crystal  space group  system  theory  remark  result  measured
V3Mo5N8  P2/m, #10  neutral N-site vacancy (site 2 of 4), 32-atom cell  GGA-PBEsol  -  density of states N(E) averaged over approximately EF ± 0.4 eV 0.406 states/eV per atom  -
AgGaSe2O8  C2/m  neutral Ga vacancy, 48-atom cell, from the pure elements  r2SCAN-L  doubtful: it includes the strain energy of another functional's geometry  formation enthalpy 7.2 eV  -
Hf6MnAs2  P-62m, #189  -  r²SCAN  -  total magnetic moment per atom 0.2 μB per atom  -
Ba3Ti2MnO9  P-3m1, #164  neutral Li in an interstitial position, 45-atom cell, from the pure elements  vdW-DF2  doubtful: it includes the strain energy of another functional's geometry  formation enthalpy 1.1 eV  -
ZrPtAl  P-62c  Ir substituting for Pt (next to 6 Al and 3 Zr), 1 in 12  GGA-PBEsol  -  density of states N(E) averaged over approximately EF ± 0.4 eV 0.495 states/eV per atom  -
Hf4GaC3  P63/mmc, #194  substitutional N impurity at the C site (site 2 of 2), 1 in 18  r²SCAN  -  cell length a 3.292 Å; lattice parameter c 24.41 Å; average distance from the impurity site to the 6 nearest atoms 2.305 Å; atomic volume change ΔΩ/Ω0 -0.455 %  -
Sr2PbC3O9  C2, #5  -  r²SCAN  -  V/N 14 Å³/atom  -
Ni3PdSi4  I4mm, #107  -  r²SCAN  -  volumetric mass density 6.759 g cm⁻³; avg. NN distance rNN 2.320 Å; cell length a 4.517 Å; lattice parameter c 9.510 Å; mean Ni–neighbor distance (10 nearest neighbors) 2.528 Å; mean Pd–neighbor distance (10 nearest neighbors) 2.554 Å  -
ordered InP0.5As0.5(110)  Pmn21, #31  8.2 Å film  MGGAC  -  E_vac − E_VBM 5.3 eV  -
tetragonal SrMoO4  -  -  LDA  -  heat of formation -3.0 eV per atom  formation enthalpy = -1561.1 kJ/mol (298 K)
orthorhombic CaGeO3 perovskite  -  substitutional Cu impurity at the Ca site, 1 in 8  r²SCAN  -  cell length a 5.283 Å; unit-cell edge length b 7.419 Å; lattice parameter c 5.238 Å; average distance from the impurity site to the 8 nearest atoms 2.482 Å; atomic volume change ΔΩ/Ω0 -0.879 %  -
ordered PbSe0.5Te0.5(100)  Pmmn, #59  13.3 Å film  HSE  -  EA 3.7 eV  -
Fr4HfTe4(110)  I-42m, #121  5.5 Å film  GGA-PBEsol  -  E_vac − E_VBM 3.8 eV  -
Zn2Cr3O8(100)  C2/m, #12  4.7 Å film  r²SCAN  -  total magnetic moment per atom 0.5 μB per atom  -
Ru2RhAl3  P-3m1, #164  neutral Rh-site vacancy, 36-atom cell  HSE12s  -  density of states N(E) averaged over approximately EF ± 0.4 eV 0.278 states/eV per atom  -
BaAu3Ge(100)  I4mm, #107  9.5 Å film  GGA-PBEsol  -  density of states N(E) averaged over approximately EF ± 0.2 eV 0.526 states/eV per atom  -
VPd  Pnma  (110) surface, 5.9 Å film  r²SCAN  doubtful  total magnetic moment per atom 0.6 μB per atom  -
PdNi4  -  (110) film, about 8 Å thick ({210} on the underlying cubic axes)  r²SCAN  -  total magnetic moment per atom 0.7 μB per atom  -
Sn2HgBi2  P4/mbm  -  GGA-PBEsol  -  V/N 29 Å³/atom  -
Ti6CoS2  P-62m, #189  -  MACE-MPA-0 (machine-learned potential)  -  bulk modulus B0 141 GPa  -
WMo2Se6  Cm  sheet, 1 layer  r2SCAN+D3(BJ)  -  E_vac − E_VBM 5.5 eV  -
ordered HfS0.2Se1.8  Cm, #8  2D form, 2 layers  rev-vdW-DF2  -  E_vac − E_VBM 5.7 eV  -
InGaTe3  C2  (100) surface, 12.8 Å film  r²SCAN  -  surface energy γ 0.3 J m⁻²  -
Mg3Ir2PdIn3  P-62m  -  PET-OMat-S (machine-learned potential)  -  Hill-averaged shear modulus GH 37.29 GPa; aggregate Young's modulus Y (VRH) 99.07 GPa; C11 161.9 GPa; C12 96.88 GPa; C13 66.13 GPa; C33 113.1 GPa  -
Ti5Se8  C2/m, #12  neutral Se-site vacancy (site 1 of 3), 26-atom cell  GGA-PBEsol  -  density of states N(E) averaged over approximately EF ± 0.4 eV 0.756 states/eV per atom  -
CeTi2O6(11-20)  P-31m, #162  5.1 Å film  HSE  -  surface energy γ 0.9 J m⁻²  -
hexagonal CrSi2  -  -  AM05  -  theoretical largest eigenvalue gap in the neighborhood of the Fermi level 0.325 eV; theoretical energy separation between the highest filled and lowest empty states 0.325 eV  band gap = 0.35 eV (C40 hexagonal, indirect)
HfRuNiZn  Pmmm, #47  substitutional Co impurity at the Ni site, 1 in 8  HSE  -  density of states N(E) averaged over approximately EF ± 0.4 eV 0.181 states/eV per atom  -
HfGe2Si3N8  C2/m, #12  substitutional Ga impurity at the Si site (6-fold site), 1 in 6  r²SCAN  doubtful  net μ_spin per cell 0.487 μ_B; largest on-site spin moment 0.082 μ_B  -
BaPtBi  P-6m2, #187  -  rVV10  -  density of states N(E) averaged over approximately EF ± 0.4 eV 0.675 states/eV per atom  -
TiMn2Ga3(100)  Cmmm, #65  3.8 Å film  PBEsol+DMFT  -  theoretical energy gap 0.0 eV  -
W2Mo2Co  Cm, #8  -  HSE  -  theoretical energy gap 0.0 eV  -